amorphous In-Ga mixed oxide with a molar In-to-Ga ratio of 1:5, In atom (bonded to 6 O; 3.32 Å from the defect) at an O vacancy with one H 2.8 Å away (charge -1; as H on metal; the missing O was bonded to 3 Ga; the metals nearest to the vacant site are Ga at 1.5 Å, Ga at 1.7 Å, Ga at 2.2 Å, Ga at 3.2 Å and Ga at 3.3 Å) by LAK on r2SCAN geometries (remark: such values missed their lab check, which had only other elements; a learned potential made the glass; metals trap two of the electrons, and in HSE06 such forms are almost never as stable as charge +1) -> nuclear quadrupole interaction constant C_Q(¹¹⁵In) -149 MHz
amorphous In-Ga oxide (In:Ga = 3:1), In atom (bonded to 5 O and 1 H; to 6 O without the defect; 2.16 Å from the defect) at an O vacancy holding two H (charge +2; as one H on metal and a hydroxyl; the missing O was bonded to 4 In; nearest metals In at 2.2 Å, In at 2.2 Å, In at 2.2 Å, In at 2.7 Å and In at 3.8 Å) by HSE06 on r2SCAN geometries (remark: such values missed their lab check, which had only other elements; a learned potential made the glass) -> nuclear quadrupole interaction constant C_Q(¹¹⁵In) -188 MHz
amorphous In-Ga mixed oxide with a molar In-to-Ga ratio of 1:1, In atom (bonded to 6 O at 2.04 to 2.59 Å), undefected host, quenched structure no. 5 by r2SCAN (remark: such values missed their lab check, which had only other elements; a learned potential made the glass; the sign means little, as η is near 1) -> nuclear quadrupole interaction constant C_Q(¹¹⁵In) -306 MHz, ηQ 0.94
amorphous In-Ga mixed oxide with a molar In-to-Ga ratio of 1:2, In atom (bonded to 5 O; to 6 O without the defect; 3.08 Å from the defect) at an O vacancy holding one H (charge +1; as H on metal; the missing O was bonded to 3 Ga; nearest metals Ga at 1.9 Å, Ga at 1.9 Å, Ga at 2.6 Å, In at 3.2 Å and Ga at 3.3 Å) by HSE06 on r2SCAN geometries (remark: such values missed their lab check, which had only other elements; a learned potential made the glass) -> nuclear quadrupole interaction constant C_Q(¹¹⁵In) -410 MHz